First-principles data

With DFT-PBEsol, we obtain for CuAu-ordered AlGaN2 (space group P-4m2) a density of 4.744 g/cm^3, a mean nearest-neighbour distance of 1.908 Å, a lattice constant a of 3.142 Å, a c of 4.423 Å and an average nearest-neighbor distance at the 4-coordinate Al site of 1.895 Å.
Calculations on In4Co3Au (space group P3m1, No. 156) with DFT-PBEsol yield a density of 9.869 g/cm^3, a mean nearest-neighbour distance of 2.588 Å, a lattice constant a of 3.144 Å, a c of 16.37 Å and an average nearest-neighbor distance at the 6-coordinate Co site of 2.530 Å.